[WC] Al5P4As (Imm2, #44), -1% uniaxial strain along [100]: directionally averaged hole effective mass (harmonic mean) = 0.432 m_0, strain-induced change in total energy = 0.795 meV atom⁻¹, σ (uniaxial, tension positive) = -1.212 GPa
[GGA-PBE] Sc3Y2Al3N8 (Cm, #8): directionally averaged hole effective mass (harmonic mean) = 2.536 m_0
[PW91] SrCaSn2O6 (P4/mmm, #123) (remark: doubtful): directionally averaged hole effective mass (harmonic mean) = 1.043 m_0
[GFN1-xTB (tight binding)] Ti3GeO8 (P3m1), +2% biaxial strain in the (11-20) plane: directionally averaged hole effective mass (harmonic mean) = 2.344 m_0, strain-induced change in total energy = 4.966 meV atom⁻¹, average in-plane stress (tensile positive) = 1.958 GPa
[PBE+D3(BJ)] MgCd2ZnSe4 (Amm2): directionally averaged hole effective mass (harmonic mean) = 0.253 m_0
[LDA] Ge2SiN4 (Cc, #9) (remark: doubtful): directionally averaged hole effective mass (harmonic mean) = 1.248 m_0
[TASK] Zn2Cd2Se3Te (P3m1): directionally averaged hole effective mass (harmonic mean) = 0.346 m_0
[GGA-PBEsol] ScAl3O6 (Cm, #8): directionally averaged hole effective mass (harmonic mean) = 3.918 m_0
[GGA-PBE] SrPbTi2O6 (P4/mmm, #123), at 9 GPa (remark: doubtful): directionally averaged hole effective mass (harmonic mean) = 1.399 m_0
[LDA] Mg3SbH3 (Pm-3m, #221): directionally averaged hole effective mass (harmonic mean) = 0.570 m_0
[LDA] SnPbCl4 (P2/m): directionally averaged hole effective mass (harmonic mean) = 1.131 m_0
[GGA-PBE] 15R-carborundum: directionally averaged hole effective mass (harmonic mean) = 0.610 m_0; vs observed: SiC (6H, P63mc): hole mass = 1 m_e (p-type, Hall measurements)
[GGA-PBE] Ca2PbSnO6 (I4/m), at 6 GPa (remark: doubtful): directionally averaged hole effective mass (harmonic mean) = 1.494 m_0
[GGA-PBEsol] RbK5Cl6 (C2/m), +0.75% biaxial strain in the (100) plane: directionally averaged hole effective mass (harmonic mean) = 1.596 m_0, strain-induced change in total energy = 0.204 meV atom⁻¹, average in-plane stress (tensile positive) = 0.186 GPa
[WC] MgCdZn2O4 (Pm), +4.5% shear strain between [100] and [010]: directionally averaged hole effective mass (harmonic mean) = 0.525 m_0, strain-induced change in total energy = 2.497 meV atom⁻¹, shear component of the stress tensor = 1.365 GPa
[SCAN] anhydrous calcium sulfate (F-43m, #216), at 1 GPa (remark: doubtful: the differences between the cells may be largely numerical noise or rounding): directionally averaged hole effective mass (harmonic mean) = 3.935 m_0